Computed values

| Compound | Space group | Case | Theory | Hole mass (harmonic mean over directions) [m_e] |
|---|---|---|---|---|
| ordered Mg<sub>0.5</sub>Zn<sub>0.5</sub>O | R3m, No. 160 | P = 6 GPa | DFT-r2SCAN | 0.928 |